DFT results

TlSbSe2 (C2/c, monoclinic) by r²SCAN+rVV10 -> mass per unit volume 6.77 g/cm3, energy relative to competing phases 21 meV/atom, cohesion energy 3.01 eV per atom
Mg2CdO3 (P-3m1) by AMSET without the carriers' screening of phonons (r²SCAN's bands fitted to HSE06's, with spin-orbit coupling) -> ratio of POP to total scattering rate for electrons in the pristine crystal at T = 900 K 99 %, n-type power factor anisotropy at 900 K (AMSET, best-axis peak over worst-axis value at the same doping) 1.0, n-type PF_max at 900 K (AMSET, best axis) 2.1 μW/(cm K²), electrical conductivity at an electron concentration of 10¹⁹ cm⁻³ and 900 K (AMSET) 18 S/cm, μe (n = 10¹⁹ cm⁻³, 900 K, AMSET) 11 cm2/V·s
Ca2Al3Hf18N23 (R3m, rhombohedral), wavelength: 800, thickness: 10 by r²SCAN, from the optical spectrum -> Drude plasma frequency 5.29 eV
Zn4SiAs4 (P-43m, cubic) by HSE06 -> net spin moment 0.00 Bohr magnetons per atom
Tb3ThC2 (R-3m, rhombohedral) by r²SCAN, for the best-conducting or the mean polarisation (remark: above a zero of ε1 at 1.69 eV that is too damped to count) -> ħω_p of the lowest plasmon (most conductive polarisation or polarisation average) 13.66 eV
Be5Al6O14 (P21, monoclinic) by r²SCAN -> mean atomic volume 8.2 Å^3/atom
Sr6SnO8 (Fm-3m, cubic) by HSE06 -> frequency of the highest optical mode at Γ calculated with the HSE06 hybrid functional, neglecting LO–TO splitting 519 cm^-1, band strength A of the most intense infrared absorption with the HSE06 hybrid functional 3951 km/mol per formula unit, summed intensity of all IR-active modes per unit volume with the HSE06 hybrid functional 34.58 km/mol per Å³, fraction of the total IR intensity in the strongest line (HSE06) 44 %, wavenumber of the most intense infrared band calculated with HSE06 274 cm^-1
Sr3WO6 (tristrontium tungstate) (P21/c, monoclinic), temperature: 300 by HSE06 -> HSE06 lattice thermal conductivity κ_lat in the c direction at 300 K from the phonon Boltzmann equation 1.77 W m-1 K-1
SrHo2Te3 (P-3m1) by r²SCAN (remark: 4f moments left out) -> net spin moment 0.00 Bohr magnetons per atom
Rh4Pd5Ge (P4/m, tetragonal) by r²SCAN -> formation energy per atom -0.05 eV per atom
Sr2Ga2O5 (Pbca) by r²SCANh -> calculated smallest direct gap 4.66 eV, calculated band-gap energy (incl. SOC) 4.66 eV, mass per unit volume 5.11 g/cm3, energy relative to competing phases -1 meV/atom
Ag2Be6GaAlO10 (P-3m1) by r²SCAN -> formation energy per atom -2.47 eV per atom
Ba3NiO4 (R-3, rhombohedral) by r²SCAN+U -> max. atomic moment 1.47 μB, magnetization 0.00 T, FM stabilisation energy against the most favourable competing order -1 meV per magnetic atom
Hg3W4Mo2Se12 (C2/m, monoclinic), temperature: 600, bands: hse06, carriers: electrons, doping: 19 by strained cells' stresses (r²SCAN+rVV10) -> longitudinal (P-wave) modulus fed into AMSET 80 GPa
Rb2SnBr2F2 (Pnma, orthorhombic), (101) surface plane by r²SCAN+rVV10 -> surface energy γ 0.25 J/m^2
NiRuAl2 (Fm-3m, cubic), (331) surface plane, no spin by r²SCAN -> work function 4.75 eV
Sc3P2S (P-3m1, trigonal) by r²SCAN -> shear modulus G 72 GPa, Young's modulus (Y) 175 GPa
ordered Hf0.5Zr0.5S3 (Pm, monoclinic) by DD-r²SCANH with spin-orbit coupling -> calculated band gap 2.26 eV
Al2S3 (aluminium sulphide) (Imm2, orthorhombic), temperature: 300 by Boltzmann equation in r²SCAN -> isotropic average of the lattice thermal conductivity at 300 K at the r2SCAN level 18.4 W m-1 K-1, smallest principal value of the lattice thermal conductivity tensor at 300 K from the Boltzmann transport equation with r²SCAN 12.01 W m-1 K-1, max-to-min anisotropy ratio of the phonon thermal conductivity at 300 K from r²SCAN BTE calculations 2.39, average phonon linewidth-to-frequency ratio at 300 K from the Boltzmann transport equation with r2SCAN 0.72 %, wave-like tunneling fraction of the lattice thermal conductivity at 300 K from the Boltzmann transport equation with r2SCAN 0.50 %
GaSi4As (P212121, orthorhombic), (100) surface plane by r²SCAN -> surface energy γ 1.22 J/m^2
Bi2GeO5 (Cmc21, orthorhombic) by the Bethe-Salpeter equation (on r²SCAN's bands) -> BSE binding energy of the lowest singlet exciton 0.259 eV, first bright exciton energy above S1 0.000 meV, energy difference ΔE between the first non-dark singlet state and the lowest singlet state 0.000 meV, first bright exciton's total oscillator strength 0.34 per nm³, polarization-maximized oscillator strength of the lowest bright excitonic transition 1.0 per nm³, singlet–triplet exchange splitting of the lowest exciton 41.3 meV
ordered Mg0.5Zn0.5Cl2 (P2/m, monoclinic) by r²SCAN -> formation energy per atom -1.75 eV per atom
Nb2N (I41/amd) by GGA-PBEsol -> formation energy per atom -0.97 eV per atom [expt.: Nb2N (phase not stated): formation enthalpy = -253.1 kJ/mol (298.15 K)]
OsInGa2 (P-421m, tetragonal) by r²SCAN+rVV10 -> mass per unit volume 9.58 g/cm3, energy relative to competing phases -2 meV/atom, cohesion energy 4.53 eV per atom